Computed values

[r2SCAN] chalcopyrite AgAlSe2 (I-42d), (211) surface: surface energy per unit area = 0.5 J m-2
[r2SCAN+rVV10] Y₃Ru₂In(132) slab (Cmcm): surface energy per unit area = 1.4 J m-2
[r2SCAN] CaLaAlTiO₆(012) slab (Pc): surface energy per unit area = 1.5 J m-2
[r2SCAN] HfRu₃Be₂Al₆(112̄0) slab (P6/mmm): surface energy per unit area = 2.0 J m-2
[r2SCAN] WC-type ruthenium monoboride(112̄2) slab: surface energy per unit area = 2.9 J m-2
[r2SCAN] Mn₅O₈(100) slab (C2/m): surface energy per unit area = 0.8 J m-2
[r2SCAN+rVV10] MgHg₃Te₄(110) slab (I4̄2m): surface energy per unit area = 0.3 J m-2
[r2SCAN+rVV10] Rb₂BeSe₂(010) slab (Ibam): surface energy per unit area = 0.2 J m-2
[r2SCAN] Y₂WC₂(010) slab (C2/c): surface energy per unit area = 1.5 J m-2
[r2SCAN] Hf₃Co₄Be₇Si(111) slab (Fm3̄m): surface energy per unit area = 2.5 J m-2
[r2SCAN+rVV10] Cu₂ZnGeTe₂S₂(101̄) slab (P1): surface energy per unit area = 0.6 J m-2
[r2SCAN] NdNiAl(213̄1) slab (P6̄2m), non-spin-polarized: surface energy per unit area = 1.3 J m-2
[r2SCAN] NiPdCuIn(100) slab (Pmmm), non-spin-polarized: surface energy per unit area = 1.6 J m-2
[r2SCAN+rVV10] NaSnP(112̄0) slab (R3m): surface energy per unit area = 0.8 J m-2
[r2SCAN] Pt2Ge (P63/mmc), (10-13) surface (remark: perhaps lowered by a distortion): surface energy per unit area = 1.3 J m-2
[PBEsol] Pd₈InB(101̄2) slab (P3̄m1): surface energy per unit area = 1.6 J m-2
[r2SCAN] chalcopyrite zinc germanium diphosphide(102) slab (I4̄2d): surface energy per unit area = 0.9 J m-2
[r2SCAN] Na₂Ag₃MgTe₄(101̄0) slab (P3̄m1): surface energy per unit area = 0.3 J m-2
[r2SCAN] NiBe₃(112) slab (I4/mmm), non-spin-polarized: surface energy per unit area = 2.3 J m-2
[r2SCAN] Cr₂NbO₆(101) slab (P4₂/mnm): surface energy per unit area = 1.2 J m-2
[r2SCAN] TaAsS₂(0001) slab (P3̄m1): surface energy per unit area = 0.0 J m-2
[r2SCAN] ZrGa₂Al(101̄1) slab (P3̄m1): surface energy per unit area = 1.0 J m-2
[r2SCAN] scandium digermanate(110) slab (C2/c): surface energy per unit area = 1.0 J m-2
[r2SCAN] Tl₂Mg₁₂Zn₁₂Te₁₃Se₁₃(111) slab (P1): surface energy per unit area = 0.5 J m-2
[r2SCAN] Na₃Ti₈N₁₂(0001) slab (P3̄m1): surface energy per unit area = 0.9 J m-2
[r2SCAN] full-Heusler Fe2TaAl (Fm-3m), (110) surface, no spin: surface energy per unit area = 3.2 J m-2
[r2SCAN] TaWSi₄(102) slab (P4/mmm): surface energy per unit area = 2.3 J m-2
[r2SCAN] InGaF₄(100) slab (P2₁/c) (remark: may be polar): surface energy per unit area = 0.9 J m-2
[r2SCAN] CuZnAl(210) slab (F4̄3m): surface energy per unit area = 1.1 J m-2
[r2SCAN] Y₃S₄(001) slab (I4/mmm): surface energy per unit area = 0.7 J m-2
[r2SCAN] Na₂Sr₁₀Zn₁₂O₂₂(O₂) (P1), (110) face (remark: perhaps lowered by a distortion): surface energy per unit area = 0.8 J m-2
[r2SCAN] Sc4P3 (R-3m), (0001) surface: surface energy per unit area = 1.1 J m-2